Calculations on SrReO4Cl [C2/m, no. 12] with r2SCAN meta-GGA yield an electric field gradient V_zz at Sr of -2.85 ×10²¹ V/m², a η_Q(Sr) of 0.34, a Sr quadrupolar coupling magnitude of 21.0 MHz, a Sr NQR frequency ν_NQR (highest line) of 3.47 MHz, an electric field gradient V_zz at Re of -6.26 ×10²¹ V/m² and a η_Q(Re) of 0.68. Calculations on ZrSCl3 [P2/c, no. 13] with r2SCAN+rVV10 yield an electric field gradient V_zz at Zr of 2.31 ×10²¹ V/m², a η_Q(Zr) of 0.38, a Zr quadrupolar coupling magnitude of 9.83 MHz, a Zr NQR frequency ν_NQR (highest line) of 2.87 MHz, an electric field gradient V_zz at S of 20.8 ×10²¹ V/m² and a η_Q(S) of 0.09. Calculations on Sc2HfRh5Si2 [P4/mbm] with r2SCAN meta-GGA yield an electric field gradient V_zz at Sc of 1.21 ×10²¹ V/m², a η_Q(Sc) of 0.98, a Sc quadrupolar coupling magnitude of 6.41 MHz, a Sc NQR frequency ν_NQR (highest line) of 1.23 MHz, an electric field gradient V_zz at Hf of -6.05 ×10²¹ V/m² and a η_Q(Hf) of 0.00. Calculations on IrTe2Cl [R3m, no. 160] with r2SCAN+rVV10 yield an electric field gradient V_zz at Cl of 26.2 ×10²¹ V/m², a η_Q(Cl) of 0.00, a Cl quadrupolar coupling magnitude of 51.7 MHz and a Cl NQR frequency ν_NQR (highest line) of 25.9 MHz.